First-principles data

As substituting for Se in BaAl2S2Se2 in Cccm (25% As) was studied in PBEsol, where its net spin magnetic moment per cell equals 1 μB and its max. atomic spin moment ms equals 0.368 μB. Va_{Se}^0 (site 9 of 9) in Hf4TaSSe9 in #1 (30-atom simulation cell) was studied in r²SCAN+D3(BJ), where its mean radial shift ⟨Δr⟩ of the defect's first neighbours (negative if inward) equals 0.326 Å and its maximum atomic displacement in the host lattice equals 0.459 Å. Within PBEsol, the (100) face of Sr2Sb in #139 (thickness t = 4.9 Å) is found to have an electron affinity (EA) of 2.16 eV. FeOBr in #13 was studied in PBEsol+DMFT, where its maximum long-time d-shell magnetic moment in the paramagnetic phase equals 4.732 μB and its max. instantaneous d moment equals 4.757 μB. Within LDA, Au8Sn2SiGeSb4 in #12 is found to have a calculated energy band gap of 0.00 eV. Within PBEsol, Ti2Cu2Al11Ga in C2/m (middle pair) (remark: doubtful: the cells may differ in a second way, such as a distortion that only some of them made, so their differences needn't come from the stated change) is found to have an energy of the pair relative to the two isolated defects of 0.059 eV. Zn_{Si} (site 1 of 2) in keatite (SiO2) (substituted fraction x = 1/12) was studied in SCAN, where its net spin magnetic moment per cell equals 2 μB and its max. atomic spin moment ms equals 0.408 μB. Within r²SCAN+D3(BJ), Sn2PtS6 in #12 is found to have an enthalpy of formation of -0.59 eV atom⁻¹. Bi_{Te} (site 6 of 7) in Mo3VSeTe7 in #156 (substituted fraction x = 1/21) was studied in r2SCAN (remark: doubtful: it includes the strain energy of another functional's geometry), where its substitutional energy equals 1.24 eV. MgPtAl in Pnma was studied in PBEsol, where its electronic density of states near the Fermi level (within about 0.4 eV) equals 0.343 states/eV per atom. Within MACE-MPA-0 (machine-learned potential), Ag3Cd2BiO6 in #12 is found to have a modulus of rigidity (Hill average) of 22.40 GPa, an E_VRH of 61.67 GPa, a Hill-averaged Poisson ratio of 0.377, a polycrystalline longitudinal elastic wave velocity vl of 3.995 km/s, a transverse wave speed cT in a polycrystalline solid of 1.777 km/s and an elastic Debye temperature θD of 233.8 K. A substitutional vanadium impurity at the tantalum site (site 3 of 3) in ZrTa5Al2C4 in #164 (substituted fraction x = 1/20) was studied in PBEsol, where its electronic density of states near the Fermi level (within about 0.4 eV) equals 0.283 states/eV per atom. O_{i}^0 in TaPt2S3Se3 in #156 (pure-element reservoirs, 36-atom supercell) was studied in HSE06+D3(BJ) (remark: doubtful: it includes the strain energy of another functional's geometry), where its defect formation enthalpy ΔHf equals -0.96 eV. Within HSE06, Ta4Ru in I4/m is found to have a calculated energy band gap of 0.00 eV. Within MS-B86bl, the (100) surface of Pb3SSeTe in C2/m (6.5 Å film) is found to have an ionization energy of 4.22 eV. Within r²SCAN+SOC, BeZn4Se3Te2 in #44 (remark: doubtful: it includes the strain energy of another functional's geometry) is found to have an enthalpy of formation of -0.69 eV atom⁻¹. A neutral O vacancy (site 2 of 4) in BaGa4O7 in C2/c (24-atom cell) was studied in HSE06, where its mean radial shift ⟨Δr⟩ of the defect's first neighbours (negative if inward) equals -0.237 Å and its maximum atomic displacement in the host lattice equals 0.273 Å. A thin film exposing the (010) face of CdGeN2 (thickness t ≈ 14 Å (ordered-cell indices), Hg substitution at the outermost Cd sites) was studied in vdW-DF3-opt2, where its calculated smallest direct gap equals 1.077 eV. Within LDA, HfSn2S6 in #12 is found to have an enthalpy of formation of -0.87 eV atom⁻¹. Within HSE06, MnAu5Cu6 in #71 is found to have an electronic density of states near the Fermi level (within about 0.4 eV) of 0.244 states/eV per atom, a spin polarisation of the electronic states near the Fermi level of -4.51 % and a max. atomic spin moment ms of 4.437 μB. SnSi7GeC in Cm was studied in MACE-MPA-0 (machine-learned potential), where its volume per atom equals 19.7 A^3/atom. The (010) face of SrTa2O6 in #12 (thickness t = 3.9 Å) was studied in PBEsol, where its surface energy per unit area equals 0.78 J/m2. A neutral Sn vacancy (site 5 of 5) in Sn5Si2Ge7 in R3m (42-atom cell) was studied in HSE06 (remark: doubtful: a label or description may not fit the structure that was computed), where its electronic density of states near the Fermi level (within about 0.4 eV) equals 0.164 states/eV per atom. C_{Ge} (next to 4 Si) in ordered Sn0.25Si0.25Ge0.5 in #115 (substituted fraction x = 1/16) was studied in r²SCAN+SOC, where its substitutional energy equals 2.15 eV. Within PBEsol+DMFT, the (10-10) surface of LaRuIn in P-62m (12.9 Å film) is found to have a calculated energy band gap of 0.00 eV. Va_{Ba}^0 in Ba2Sr3InGa5 in #187 (33-atom simulation cell) was studied in HSE06, where its electronic density of states near the Fermi level (within about 0.4 eV) equals 0.556 states/eV per atom. Within LDA+SOC, Te_{I} (next to 5 Na and 1 Tl) in Na3TlI4 in #65 (with 12.5% tellurium) (remark: doubtful: the moment doesn't fit the electron count, so bands are partly filled on this k-mesh) is found to have a net spin magnetic moment per cell of 0.573 μB, a max. atomic spin moment ms of 0.143 μB and a maximum absolute local orbital moment of 0.025 μB. Cr3N2 in #167 was studied in PBEsol, where its enthalpy of formation equals -0.58 eV atom⁻¹. The (100) face of KSnH in #40 (thickness t = 9.3 Å) was studied in PBEsol, where its ionization energy equals 3.13 eV. B_{i}^0 in Mg3Y3AuAgCu in #143 (27-atom simulation cell) was studied in HSE06, where its electronic density of states near the Fermi level (within about 0.4 eV) equals 0.598 states/eV per atom. Va_{Y}^0 (next to 1 In and 5 Se) in Y5InSe4 in #87 (pure-element reservoirs, 30-atom supercell) was studied in LDA (remark: doubtful: it includes the strain energy of another functional's geometry), where its defect formation enthalpy ΔHf equals 2.37 eV. Sc_{Zr} (next to 2 Nb and 6 Rh) in Zr6NbRh5 in #12 (substituted fraction x = 1/12) was studied in PBEsol, where its substitutional energy equals -0.19 eV.